Calculated properties

Q: What does r²SCAN+rVV10 give for a single W adatom on Cu(110) under 1.5% of biaxial compression (remark: this method missed its lab check on metal adatoms; one such structure, met by chance)?
A: The E_ads (free-atom reference) after it has entered or rearranged the surface is -4.809 eV.

Task: estimate the r²SCAN+rVV10 result for one adsorbed platinum atom on a dimerized Si(100)-(2×1) surface whose dimer atoms each carry a single hydrogen atom (remark: this method missed its lab check on metal adatoms; one such structure, met by chance).
Answer: E_ads (free-atom reference) after it has entered or rearranged the surface -5.401 eV

Task: estimate the r²SCAN+rVV10 result for a single Ni adatom on bare InP(110) (remark: this method missed its lab check on metal adatoms; one such structure, met by chance).
Answer: E_ads (free-atom reference) after it has entered or rearranged the surface -3.769 eV

Task: estimate the r²SCAN+rVV10 result for a single Ir adatom at an A step (with a square microfacet) of Al(111) (remark: this method missed its lab check on metal adatoms; one such structure, met by chance).
Answer: E_ads (free-atom reference) after it has entered or rearranged the surface -9.244 eV